Simulation summary

At the r²SCAN on r²SCAN+rVV10 geometries level, a surface Al atom (bonded to 5 O, and to N of the adsorbate; 1.8 Å below the adsorbate-free surface's top heavy atom) beside intact adsorbed SiH(NMe2)3 on amorphous Al₂O₃ with 7.2 OH groups/nm² (surface coverage 0.90 nm⁻²) (remark: one small patch, and a learned potential made the glass; the surface is metastable, as it has a lower form) shows an Al Bader charge (ground state) of 2.51 e and a QTAIM charge of Al in the presence of the core hole, including the hole's charge of 2.89 e.
At the r²SCAN on r²SCAN+rVV10 geometries level, a surface Al atom (bonded to 3 N, and to C of the adsorbate; 0.1 Å above the adsorbate-free surface's top heavy atom; one of 2 alike) beside intact adsorbed InMe3 on pristine AlN (101̄0) facet (surface coverage 1.08 nm⁻²) (remark: partly dissociated, with a bond stretched by over 18%; at best metastable, as a reacted form is lower) shows an Al Bader charge (ground state) of 2.38 e and a QTAIM charge of Al in the presence of the core hole, including the hole's charge of 2.58 e.